Computed values

At the DFT-r2SCAN level, Nb2Co3Cu (R-3m) shows a unit-cell parameter a of 4.794 Å and a c of 11.45 Å.

According to DFT-r2SCAN, a Pt dopant on an In site (Pt_{In}) in InAs (on 1 of 16 sublattice sites) has a unit-cell parameter a of 6.081 Å, an average bond length at the dopant site (4 nearest neighbors) of 2.441 Å and a ΔV/V (per-atom volumes) of -1.314 %.

At the DFT-r2SCAN level, CaZnSb2 (C2/m) shows a unit-cell parameter a of 6.106 Å, a b of 6.110 Å and a c of 11.50 Å.

According to DFT-r2SCAN, WInO4 (P21/c) has a unit-cell parameter a of 5.731 Å, a b of 4.765 Å, a c of 5.713 Å, a calculated density of 8.258 g cm⁻³, a mean nearest-neighbour distance of 1.976 Å and a lattice angle β of the conventional cell of 110.8 degrees.

At the DFT-r2SCAN level, Pb substituting for As (5-fold site) in Ca2Ni3As4 (P4mm) (1 in 16) shows a unit-cell parameter a of 4.100 Å, a c of 9.653 Å, an average bond length at the dopant site (5 nearest neighbors) of 2.652 Å and a ΔV/V (per-atom volumes) of 2.552 %.

According to DFT-r2SCAN, GaAl2BAs4 (R3m) has a unit-cell parameter a of 3.871 Å and a c of 38.13 Å.

According to DFT-HSE06, a vanadium dopant on a Zr site in ZrGe2N4 (Cc) (on 1 of 4 sublattice sites) has a unit-cell parameter a of 6.410 Å, a b of 9.895 Å, a c of 5.843 Å, an average bond length at the dopant site (6 nearest neighbors) of 2.193 Å and a ΔV/V (per-atom volumes) of -1.693 %.

At the rev-vdW-DF2 level, RuAg2SOF4 (Cm) (remark: doubtful) shows a unit-cell parameter a of 9.926 Å.

At the DFT-r2SCAN level, a Bi dopant on a Sn site (Bi_{Sn}) (9-fold site) in Y3NiSn5 (P31m) (on 1 of 15 sublattice sites) shows a unit-cell parameter a of 7.819 Å, a c of 4.202 Å, an average bond length at the dopant site (9 nearest neighbors) of 3.236 Å and a ΔV/V (per-atom volumes) of 1.187 %.

At the DFT-r2SCAN level, a Co dopant on a Pt site (Co_{Pt}) (site 3 of 4) in TiPt4Pd3Si8 (Pm) (on 1 of 8 sublattice sites) shows a unit-cell parameter a of 5.546 Å, a b of 3.490 Å, a c of 12.31 Å, an average bond length at the dopant site (10 nearest neighbors) of 2.623 Å and a ΔV/V (per-atom volumes) of -1.371 %.

At the DFT-PBEsol level, a sheet of Sb6S4Te5 shows a unit-cell parameter a of 4.079 Å, a b of 10.79 Å and a distance between the outermost atomic planes of 7.318 Å.

According to DFT-r2SCAN, B24C5As (Cm) (far configuration) has a unit-cell parameter a of 10.67 Å, a b of 11.32 Å, a c of 8.854 Å and a minimum As–As separation of 5.336 Å.

At the DFT-r2SCAN level, Cu2CdSnS3Se (Cm) shows a unit-cell parameter a of 7.983 Å, a b of 7.987 Å and a c of 6.790 Å.

According to DFT-r2SCAN, F substituting for O in HfZr3O (R-3m) (1 in 7) has a unit-cell parameter a of 6.430 Å, a c of 7.873 Å, an average bond length at the dopant site (6 nearest neighbors) of 2.341 Å and a ΔV/V (per-atom volumes) of 0.698 %.

At the DFT-r2SCAN level, ScHfPt4Si2 (Amm2) shows a unit-cell parameter a of 6.911 Å, a b of 3.790 Å and a c of 9.698 Å.

At the DFT-r2SCAN level, Mg5Cd3S8 (P-4) shows a unit-cell parameter a of 5.738 Å and a c of 11.47 Å.

At the DFT-r2SCAN level, an Al dopant on a Ni site (Al_{Ni}) in Nb2PtNi (P4/mmm) (on 1 of 8 sublattice sites) shows a unit-cell parameter a of 3.890 Å, a c of 4.045 Å, an average bond length at the dopant site (12 nearest neighbors) of 2.825 Å and a ΔV/V (per-atom volumes) of 0.943 %.

At the DFT-HSE06 level, GeO2 (C2/m) shows a unit-cell parameter a of 13.63 Å, a b of 2.861 Å, a c of 4.506 Å, a calculated density of 5.940 g cm⁻³, a mean nearest-neighbour distance of 1.881 Å and a lattice angle β of the conventional cell of 92.58 degrees. In experiments on GeO2 (amorphous), the density is 3600 kg/m³.

According to DFT-r2SCAN, Ba2MoO4 (I4/mmm) has a unit-cell parameter a of 3.988 Å, a c of 13.64 Å, a calculated density of 6.653 g cm⁻³, a mean nearest-neighbour distance of 2.226 Å and a shortest nearest-neighbor distance of 1.994 Å.

According to r2SCAN+D3(BJ), a Na dopant on a Ta site (Na_{Ta}) (site 2 of 2) in 4H(b)-TaSe2 (x_Na = 25%) has a unit-cell parameter a of 3.422 Å, a c of 26.34 Å, an average bond length at the dopant site (6 nearest neighbors) of 2.966 Å and a ΔV/V (per-atom volumes) of 1.755 %.

At the DFT-r2SCAN level, La8SbP3Te4 (R-3m) shows a unit-cell parameter a of 8.893 Å and a c of 22.39 Å.

According to DFT-r2SCAN, Ti substituting for W (site 4 of 4) in NbW7 (P4/mmm) (1 in 28) has a unit-cell parameter a of 4.499 Å, a c of 6.365 Å, an average bond length at the dopant site (8 nearest neighbors) of 2.767 Å and a ΔV/V (per-atom volumes) of -0.090 %.

According to DFT-r2SCAN, Ta substituting for V in Rb2VAs2 (Ibam) (1 in 6) has a unit-cell parameter a of 7.528 Å, a b of 13.94 Å, a c of 6.330 Å, an average bond length at the dopant site (4 nearest neighbors) of 2.480 Å and a ΔV/V (per-atom volumes) of 1.134 %.

At the DFT-r2SCAN level, a Ga dopant on a Sn site (Ga_{Sn}) in Pt6PdSn (P4/mmm) (on 1 of 4 sublattice sites) shows a unit-cell parameter a of 3.970 Å, a c of 7.887 Å, an average bond length at the dopant site (12 nearest neighbors) of 2.769 Å and a ΔV/V (per-atom volumes) of -1.045 %.

According to DFT-r2SCAN, a Li dopant on a Ni site (Li_{Ni}) in Ni2SiO4 spinel (on 1 of 8 sublattice sites) has a unit-cell parameter a of 7.999 Å, an average bond length at the dopant site (6 nearest neighbors) of 2.072 Å and a ΔV/V (per-atom volumes) of -1.576 %.

According to DFT-r2SCAN, La2RhAs2 (P63/mmc) has a unit-cell parameter a of 4.290 Å and a c of 15.73 Å.

At the DFT-PBEsol level, a Cu dopant on an Ag site (Cu_{Ag}) (site 1 of 2) in MnAu12Ag3 (P4/mmm) (on 1 of 6 sublattice sites) shows a unit-cell parameter a of 4.095 Å, a c of 15.86 Å, an average bond length at the dopant site (12 nearest neighbors) of 2.832 Å and a ΔV/V (per-atom volumes) of -0.856 %.

At the DFT-r2SCAN level, Li2AuSn2 (I41/amd) shows a unit-cell parameter a of 4.582 Å, a c of 19.78 Å, a calculated density of 7.171 g cm⁻³, a mean nearest-neighbour distance of 2.728 Å and a shortest nearest-neighbor distance of 2.713 Å.

At the DFT-PBEsol level, a Ni dopant on a Fe site (Ni_{Fe}) in MnFeGa (I4mm) (x_Ni = 20%) shows a unit-cell parameter a of 2.590 Å, a c of 10.16 Å, an average bond length at the dopant site (12 nearest neighbors) of 2.503 Å and a ΔV/V (per-atom volumes) of 0.731 %.

According to r2SCAN+D3(BJ), PtTiNb2S8 (P3m1) has a unit-cell parameter a of 3.425 Å and a c of 22.79 Å.

According to DFT-PBEsol, a (110) film of Zr2Al3 (about 9 Å thick ({210} on the underlying cubic axes)) has a unit-cell parameter a of 4.158 Å, a b of 9.355 Å, a mean nearest-neighbour distance of 2.823 Å and a distance between the outermost atomic planes of 8.295 Å.

At the DFT-r2SCAN level, Ga substituting for Si (site 2 of 4) in Ge2Si (Cm) (12.5% Ga) shows a unit-cell parameter a of 20.47 Å, a b of 3.924 Å, a c of 6.541 Å, an average bond length at the dopant site (4 nearest neighbors) of 2.413 Å and a ΔV/V (per-atom volumes) of 0.501 %.